Hf2Zr2Se7Te (Pm), [100] axis strained by +1.5%, remaining dimensions unchanged by rev-vdW-DF2 => strain energy 1.635 meV atom⁻¹, σ_uniaxial (tensile > 0) 1.429 GPa
potassium tetrachloroplumbate(II) (C2/m) by DFT-r2SCAN => vt (polycrystal) 1.634 km/s, θD from the mean sound velocity 172.0 K
Pb2MnGa2O6 (R-3m), at 5 GPa by PBEsol+SOC => largest on-site spin moment 3.904 Bohr magnetons, largest magnitude of the atomic orbital moment μL 0.015 Bohr magnetons
zinc tin mercury selenide (ZnSn2HgSe4) (P2/m) by PET-OMat-S (machine-learned potential) (remark: without LO-TO splitting) => highest phonon wavenumber at q = 0 (without LO–TO splitting) 146 cm⁻¹
GeSn3TeSe3 (Immm) by DFT-PBEsol => volume 26.2 Å³ per atom
CuBSSe (Cc) by DFT-r2SCAN => E_f -0.32 eV per atom
vanadium iridium selenide (VIrSe4) (C2/m) by r2SCAN+rVV10 => mean density of states in a window of roughly ±0.2 eV centred on EF 0.709 states/eV per atom, DOS spin polarization near EF 24.93 %, largest on-site spin moment 1.357 Bohr magnetons
W2C (P-31m), +1.6% uniaxial strain along [0001], other dimensions held by DFT-r2SCAN => calculated E_gap 0.00 eV; vs observed: unstrained W2C (hexagonal): band gap 0 eV (a metal, no gap)